| compound | functional | remark | thermodynamic threshold energy at 0 K [eV] |
|---|---|---|---|
| reaction GaFCl(g) + e⁻ → GaCl⁺(g) + F(g) + 2e⁻ | r2SCAN-D4//ωB97X-D3(BJ) | not checked against measurements | 13.10 |
| gas-phase dissociative ionization e⁻ + TiCl4(NMe3) → TiCl4 + NMe3⁺ + 2 e⁻ | r2SCAN-D4//ωB97X-D3(BJ) | not checked against measurements | 8.13 |
| gas-phase dissociative ionization e⁻ + CoCp(CO)2 → Co(CO)2 + Cp⁺ + 2 e⁻ | ωB97M-V//ωB97X-D3(BJ) | not checked against measurements; unsure, as CCSD(T) disagrees | 11.65 |
| reaction TeBr4(g) + e⁻ → TeBr3⁻(g) + Br(g) | CCSD(T)//ωB97X-D3(BJ) | not checked against measurements | -2.04 |
| gas-phase dissociative electron attachment e⁻ + Ru(allyl)Br → RuBr⁻ + allyl | ωB97M-V//ωB97X-D3(BJ) | not checked against measurements | 1.61 |
| the gas-phase dissociative ionization e⁻ + Si(vinyl)4 → Si(vinyl)3⁺ + C2H3 + 2 e⁻ | CCSD(T)//ωB97X-D3(BJ) | not checked against measurements | 10.20 |
| reaction SnHCl3(g) + e⁻ → SnCl3⁻(g) + H(g) | r2SCAN-D4//ωB97X-D3(BJ) | not checked against measurements | -1.20 |
| gas-phase reaction e + RuOF4 → RuOF3 + F⁺ + 2e | CCSD(T)//ωB97X-D3(BJ) | not checked against measurements; some of this molecule's thresholds have a large triples correction | 20.32 |